{"compound": "HfRhCo4", "space_group": "F-43m, No. 216", "method": "DFT (r2SCAN)", "mean density of states in a window of roughly ±0.2 eV centred on E_F [states/eV per atom]": 0.874, "spin polarization near the Fermi level [%]": -54.76, "largest atomic spin magnetic moment [μB]": 1.835}
{"compound": "AgNi2VS4", "space_group": "P-42m", "system": "+2.4% uniaxial strain along [110]", "method": "optB86b-vdW", "mean density of states in a window of roughly ±0.2 eV centred on E_F [states/eV per atom]": 0.790, "spin polarization near the Fermi level [%]": -45.95, "largest atomic spin magnetic moment [μB]": 0.525}
{"compound": "Zr3Ru", "space_group": "Immm", "method": "SCAN+rVV10", "mean density of states in a window of roughly ±0.2 eV centred on E_F [states/eV per atom]": 0.925, "Fermi velocity averaged over the Fermi surface [10⁵ m/s]": 3.471}
{"compound": "TiNi2Ga", "space_group": "P4/mmm, No. 123", "method": "DFT (r2SCAN)", "mean density of states in a window of roughly ±0.2 eV centred on E_F [states/eV per atom]": 0.743, "Fermi velocity averaged over the Fermi surface [10⁵ m/s]": 2.923, "polarization-averaged intraband plasma energy [eV]": 4.112, "ab-plane unscreened plasma frequency [eV]": 4.293, "free-carrier plasma energy in the c direction [eV]": 3.725, "⟨ρλ⟩ (orientational average) [10⁻¹⁶ Ω m²]": 10.68}
{"compound": "Fe7Ga", "space_group": "Fm-3m, No. 225", "method": "r²SCAN+rVV10", "mean density of states in a window of roughly ±0.2 eV centred on E_F [states/eV per atom]": 0.605, "spin polarization near the Fermi level [%]": -62.34, "largest atomic spin magnetic moment [μB]": 2.960}
{"compound": "2H-tantalum(IV) sulfide", "space_group": "P63/mmc, No. 194", "system": "+3% uniaxial strain parallel to [11-20]", "method": "r²SCAN+D3(BJ)-ATM", "mean density of states in a window of roughly ±0.2 eV centred on E_F [states/eV per atom]": 0.772, "E(ε) − E(0) [meV per atom]": 9.390, "uniaxial normal stress (compression negative) [GPa]": 5.035}
{"compound": "Y2AgCu3", "space_group": "P4mm, No. 99", "method": "LAK", "mean density of states in a window of roughly ±0.2 eV centred on E_F [states/eV per atom]": 0.368}
{"compound": "SrAuP", "space_group": "P-6m2, No. 187", "method": "DFT (PBEsol)", "mean density of states in a window of roughly ±0.2 eV centred on E_F [states/eV per atom]": 0.291, "Fermi velocity averaged over the Fermi surface [10⁵ m/s]": 4.065, "Voigt–Reuss–Hill shear modulus [GPa]": 39.10, "Hill-averaged Young's modulus [GPa]": 99.72, "elastic constant C11 [GPa]": 158.3, "elastic constant C12 [GPa]": 71.67}
{"compound": "Mg4ScAg", "space_group": "P4/mmm, No. 123", "method": "TM", "mean density of states in a window of roughly ±0.2 eV centred on E_F [states/eV per atom]": 0.675}
{"compound": "Nb4Mo3Ni", "space_group": "Pmmm, No. 47", "method": "WC", "mean density of states in a window of roughly ±0.2 eV centred on E_F [states/eV per atom]": 0.945}
{"compound": "ruthenium monosilicide", "space_group": "Cmcm, No. 63", "method": "WC", "mean density of states in a window of roughly ±0.2 eV centred on E_F [states/eV per atom]": 0.759, "Fermi velocity averaged over the Fermi surface [10⁵ m/s]": 4.239}
{"compound": "DyTi2Co2", "space_group": "I4/mmm", "system": "+0.75% uniaxial strain along [100]", "method": "DFT (PBEsol)", "mean density of states in a window of roughly ±0.2 eV centred on E_F [states/eV per atom]": 2.404, "spin polarization near the Fermi level [%]": -63.51, "largest atomic spin magnetic moment [μB]": 4.781, "E(ε) − E(0) [meV per atom]": 0.393, "uniaxial normal stress (compression negative) [GPa]": 1.028}
{"compound": "delta-Pd2Al3", "system": "under an applied pressure of 4.5 GPa", "method": "DFT (r2SCAN)", "mean density of states in a window of roughly ±0.2 eV centred on E_F [states/eV per atom]": 0.210}
{"compound": "CuHf2Sb3", "space_group": "P-4m2, No. 115", "method": "DFT-LDA", "mean density of states in a window of roughly ±0.2 eV centred on E_F [states/eV per atom]": 0.554}
{"compound": "CaYPt2", "space_group": "P4/mmm, No. 123", "method": "MS0", "mean density of states in a window of roughly ±0.2 eV centred on E_F [states/eV per atom]": 0.416, "Fermi velocity averaged over the Fermi surface [10⁵ m/s]": 7.212}
{"compound": "SnSeTe", "space_group": "P-3m1, No. 164", "system": "ε_biax = +1.5% in the (0001) plane", "method": "HISS", "remark": "doubtful", "mean density of states in a window of roughly ±0.2 eV centred on E_F [states/eV per atom]": 0.368}
{"compound": "Ca2LaAlN", "space_group": "P4/mmm, No. 123", "system": "fixed Ca2LaInN cell", "method": "MS0", "mean density of states in a window of roughly ±0.2 eV centred on E_F [states/eV per atom]": 0.742}
{"compound": "VNb2", "space_group": "Cmmm, No. 65", "method": "MS1", "mean density of states in a window of roughly ±0.2 eV centred on E_F [states/eV per atom]": 1.573}
{"compound": "MoSi", "space_group": "P213, No. 198", "method": "OFR2", "mean density of states in a window of roughly ±0.2 eV centred on E_F [states/eV per atom]": 0.673}
{"compound": "Cu2PtIn", "space_group": "I4/mmm, No. 139", "system": "fixed Rh2PtIn cell", "method": "DFT (PBEsol)", "mean density of states in a window of roughly ±0.2 eV centred on E_F [states/eV per atom]": 0.359, "Fermi velocity averaged over the Fermi surface [10⁵ m/s]": 9.737, "polarization-averaged intraband plasma energy [eV]": 7.673, "ab-plane unscreened plasma frequency [eV]": 7.660, "⟨ρλ⟩ (orientational average) [10⁻¹⁶ Ω m²]": 8.253, "ρλ figure of merit for basal-plane transport [10⁻¹⁶ Ω m²]": 8.520}
{"compound": "Zr2N", "space_group": "P-3m1, No. 164", "method": "DFT (PBEsol)", "mean density of states in a window of roughly ±0.2 eV centred on E_F [states/eV per atom]": 1.011, "Fermi velocity averaged over the Fermi surface [10⁵ m/s]": 2.576}
{"compound": "Sr2IrPtIn4", "space_group": "Amm2, No. 38", "method": "DFT-LDA", "mean density of states in a window of roughly ±0.2 eV centred on E_F [states/eV per atom]": 0.445}
{"compound": "BaPd2Sn", "space_group": "R-3m", "system": "on the lattice of BaRh2Sn", "method": "WC", "mean density of states in a window of roughly ±0.2 eV centred on E_F [states/eV per atom]": 0.605, "Fermi velocity averaged over the Fermi surface [10⁵ m/s]": 5.843}
{"compound": "Ti3AlC", "space_group": "Pm-3m", "system": "+2.25% uniaxial strain along [110], other dimensions held", "method": "WC", "mean density of states in a window of roughly ±0.2 eV centred on E_F [states/eV per atom]": 0.637}